First-principles data

Formula	Space group	System	Method	Remark	Result	experiment
BaBiAsB2O7	R3	-	DFT-PBEsol	-	B_0 83 GPa	-
CdAlSbSe	R3m, #160	-	PET-OMAD-S (machine-learned potential)	without LO-TO splitting	top zone-centre optical mode 337 cm⁻¹	-
MoSi2-type AlAu2	I4/mmm	-	hybrid DFT (HSE06)	-	density of states within about 0.2 eV of the Fermi energy 0.208 states/eV per atom; Fermi velocity averaged over the Fermi surface 13.04 10⁵ m/s	-
Sc4TiVPd6	C2/m	-	r2SCAN+rVV10	doubtful	net magnetization 0.22 μB per atom	-
As4S3O	P1	+3% biaxial strain in the (001) plane, other dimensions held	r2SCAN+D3(BJ)	without LO-TO splitting	top zone-centre optical mode 508 cm⁻¹	-
As₂SO₆	C2/c, #15	-	RS-DDH	-	theoretical minimum vertical band gap 6.444 eV	-
Ti₄Pt₄Sn₃Si	Pmm2, #25	-	PET-OMat-S (machine-learned potential)	-	VRH shear modulus G 61.12 GPa; E_Hill 160.5 GPa; Poisson's ratio (Hill) 0.313; polycrystalline P-wave velocity 4.817 km s⁻¹; isotropic aggregate V_S 2.512 km s⁻¹; Debye temperature from elastic wave velocities 311.6 K	-
BaGe₂Te₃	P-3m1, #164	-	rVV10+SOC	without LO-TO splitting	top zone-centre optical mode 146 cm⁻¹	-
ZnBiI	Cmcm	-	revM11	doubtful	theoretical VBM–CBM gap 5.00 eV	-
Ba2ZrTiO6	Fm-3m	+1.5% uniaxial strain along [111]	optB88-vdW	-	E_strained − E_unstrained 2.510 meV/atom; uniaxial stress σ (positive in tension) 3.794 GPa	-
Sr2LuPO6	Fm-3m	started as R-3	DFT (r2SCAN)	without LO-TO splitting	top zone-centre optical mode 845 cm⁻¹	-
SnTi₂CGe₂	I-4m2, #119	-	DFT (LDA)	-	atomic volume 20.0 Å^3/atom	-
Rb2GaScO4	P2/m	-	r2SCAN+D3(BJ)	-	formation energy per atom -2.39 eV/atom	-
W₂IrRh	Cmmm, #65	-	DFT (r2SCAN)	-	cell parameter a 5.503 angstrom; lattice parameter b 7.822 angstrom; c 2.757 angstrom; ρ 18.55 g/cc; average distance from each atom to its closest neighbor 2.752 angstrom	-
beryllia	F-43m, #216	-	PET-OMat-S (machine-learned potential)	-	average κ_L at 300 K 358.2 W m-1 K-1; average κ_L at 300 K (isotopically pure) 367.5 W m-1 K-1	BeO (P63mc): thermal conductivity = 2.5 W/(cm K), or 250 W/(m K) (approximate)
ZrTeS₄	C2/m, #12	-	rVV10	-	orientationally averaged effective hole mass (harmonic average) 0.232 m₀; VRH shear modulus G 22.68 GPa; E_Hill 56.25 GPa; Poisson's ratio (Hill) 0.240	-